According to RPA@PBEsol//r2SCAN+rVV10, CO on clean monoclinic HfO2(-111) (molecular adsorbate, areal density 0.76 nm⁻²) (remark: not checked against measurements) has an adsorbate binding energy Eb (more negative = stronger binding) of -0.41 eV.